Calculated properties

r2SCAN+U and HSE06 predicts that In7IrVO8 in F-43m has a static dielectric constant of 18.
r2SCAN+U and HSE06 predicts that double perovskite Ca$_2$CoTeO$_6$ has a static dielectric constant of 13.
r2SCAN+U and HSE06 gives Sr2CoTeO6 in P-1 a static dielectric constant of 15.
DFT-r2SCAN gives Y$_2$O$_2$Se in No. 164 a static dielectric constant of 14.
r2SCAN and PBEsol+U gives Ba3SmRu2O9 in P63/mmc (remark: has imaginary modes) a static dielectric constant of 27.
DFT-r2SCAN predicts that Bi$_2$Pd(SeO$_3$)$_4$ in No. 14 has a static dielectric constant of 17.
r2SCAN and r2SCAN+rVV10 gives Pb9(ClO4)2F16 in R-3 a static dielectric constant of 22.
r2SCAN and r2SCAN+rVV10 gives SrCa2As2 in P-3m1 a static dielectric constant of 13.
r2SCAN and r2SCAN+rVV10 gives ZnC$_4$N$_6$ in No. 62 (remark: has imaginary modes) a static dielectric constant of 4.
r2SCAN+U and HSE06 predicts that graftonite-type Mn$_3$(PO$_4$)$_2$ has a static dielectric constant of 10.
DFT-r2SCAN predicts that Nb$_2$NiRuSn$_2$ in No. 122 has a static dielectric constant of 35.
DFT-r2SCAN gives RbCd(NO$_2$)$_3$ in No. 146 a static dielectric constant of 6.